First-principles data

compound	case	functional	remark	reaction energy to the adsorbed product in its most stable configuration found [eV]
Cl-covered Ru(0001) (1.0 Cl atoms per nm² on the terrace)	etch step *RuO2Cl + *Cl → RuO2Cl2(g) (the Ru is an adatom, and takes Cl from the terrace), 1.01 nm^2 surface supercell	r2SCAN+rVV10	not checked against measurements; a structure isn't fully relaxed; the initial surface has a lower form	0.35